First-principles data

InGaZnO4 (space group R3m) with 4% Zr substitution on the Ga sublattice (4.9×10²⁰ cm⁻³), crystal with Ga and Zn in separate layers, periodic array of neutral dopants, at the undoped r2SCAN lattice, no spin-orbit coupling | LAK on r²SCAN geometries (remark: not checked against measurements) | shift of the valence band edge on doping (aligned at the host's cores) -0.015 eV | spectral weight kept by the valence band edge 97 % | share of the valence band edge on Zr 0.1 % | shift of the conduction band edge on doping (aligned at the host's cores) 0.027 eV | spectral weight kept by the conduction band edge 98 % | share of the conduction band edge on Zr 0.4 %
In-doped Si (Fd-3m, 7.7×10²⁰ cm⁻³, 1.56 at.% substitutional In), periodic array of neutral dopants, at the undoped r2SCAN lattice, no spin-orbit coupling | TASK on r²SCAN geometries (remark: not checked against measurements) | shift of the valence band edge on doping (aligned at the host's cores) 0.210 eV | spectral weight kept by the valence band edge 85 % | share of the valence band edge on In 8.3 % | shift of the conduction band edge on doping (aligned at the host's cores) 0.055 eV | spectral weight kept by the conduction band edge 98 % | share of the conduction band edge on In 1.4 %
heavily antimony-doped SnO2 (P42/mnm) with 3.12% tin-site substitution (8.6×10²⁰ cm⁻³), periodic array of neutral dopants, at the undoped r2SCAN lattice, no spin-orbit coupling | r²SCAN (remark: not checked against measurements) | shift of the valence band edge on doping (aligned at the host's cores) -0.034 eV | spectral weight kept by the valence band edge 98 % | share of the valence band edge on Sb 0.0 % | shift of the conduction band edge on doping (aligned at the host's cores) -0.141 eV | spectral weight kept by the conduction band edge 98 % | share of the conduction band edge on Sb 4.2 %
Ge-doped InAs (F-43m, 6.6×10²⁰ cm⁻³, 3.7% of In sites substituted), periodic array of neutral dopants, at the undoped r2SCAN+rVV10 lattice, no spin-orbit coupling | r²SCAN (remark: not checked against measurements; the doped cell's gap is inverted) | shift of the valence band edge on doping (aligned at the host's cores) -0.037 eV | spectral weight kept by the valence band edge 98 % | share of the valence band edge on Ge 0.3 % | shift of the conduction band edge on doping (aligned at the host's cores) -0.243 eV | spectral weight kept by the conduction band edge 82 % | share of the conduction band edge on Ge 6.6 %
Si (Fd-3m) with As on 3.12% of the Si sites (1.5×10²¹ cm⁻³), periodic array of neutral dopants, at the undoped r2SCAN lattice, no spin-orbit coupling | r²SCAN (remark: not checked against measurements) | shift of the valence band edge on doping (aligned at the host's cores) -0.100 eV | spectral weight kept by the valence band edge 98 % | share of the valence band edge on As 3.2 % | shift of the conduction band edge on doping (aligned at the host's cores) -0.110 eV | spectral weight kept by the conduction band edge 94 % | share of the conduction band edge on As 7.0 %
heavily phosphorus-doped 4H-SiC (P6_3mc) with 1.56% silicon-site substitution (7.6×10²⁰ cm⁻³), periodic array of neutral dopants, site beside 4 C (quasi-cubic), at the undoped r2SCAN lattice, site symmetry 3m, no spin-orbit coupling | HSE06 on r²SCAN geometries (remark: not checked against measurements; another form is close in energy, and other methods may prefer it) | shift of the valence band edge on doping (aligned at the host's cores) -0.021 eV | spectral weight kept by the valence band edge 98 % | share of the valence band edge on P 0.3 % | shift of the conduction band edge on doping (aligned at the host's cores) -0.055 eV | spectral weight kept by the conduction band edge 96 % | share of the conduction band edge on P 2.6 %
SnO2 (P42/mnm) with W on 6.25% of the Sn sites (1.7×10²¹ cm⁻³), periodic array of neutral dopants, at the undoped r2SCAN lattice, no spin-orbit coupling | TASK on r²SCAN geometries (remark: not checked against measurements; dopant states pin the Fermi level, so the carrier count is an estimate) | shift of the valence band edge on doping (aligned at the host's cores) -0.014 eV | spectral weight kept by the valence band edge 100 % | share of the valence band edge on W 0.0 % | spin splitting of the valence band edge (minority minus majority) -0.006 eV | shift of the conduction band edge on doping (aligned at the host's cores) 0.162 eV | spectral weight kept by the conduction band edge 93 %
3C-SiC (F-43m) with Ge on 3.7% of the Si sites (1.8×10²¹ cm⁻³), periodic array of neutral dopants, at the undoped r2SCAN lattice, no spin-orbit coupling | LAK on r²SCAN geometries (remark: not checked against measurements) | shift of the valence band edge on doping (aligned at the host's cores) 0.019 eV | spectral weight kept by the valence band edge 98 % | share of the valence band edge on Ge 1.9 % | shift of the conduction band edge on doping (aligned at the host's cores) 0.024 eV | spectral weight kept by the conduction band edge 99 % | share of the conduction band edge on Ge 2.9 %